1. YCoC (yttrium cobalt carbide) in P4_2/mmc, double counting: fixed, bands: pbesol, kelvin: 600: PBEsol+DMFT at 600 K with a fixed double counting relative DMFT spectral weight of the magnetic ions at the poorer gap edge (taken as 0 for no gap or a gap set by a wide band) 0.00 %
2. columbite-type NiV2O6 in Pbcn: PBEsol+DMFT at 600 K relative DMFT spectral weight of the magnetic ions at the poorer gap edge (taken as 0 for no gap or a gap set by a wide band) 4 %
3. TiTc3O12 in R3m, double counting: following, bands: pbesol, kelvin: 600: PBEsol+DMFT at 600 K relative DMFT spectral weight of the magnetic ions at the poorer gap edge (taken as 0 for no gap or a gap set by a wide band) 0.00 %
4. K2Ti5Te8 (potassium titanium telluride) in Pm, double counting: fixed, bands: pbesol, kelvin: 600: PBEsol+DMFT at 600 K with a fixed double counting relative DMFT spectral weight of the magnetic ions at the poorer gap edge (taken as 0 for no gap or a gap set by a wide band) 0.00 %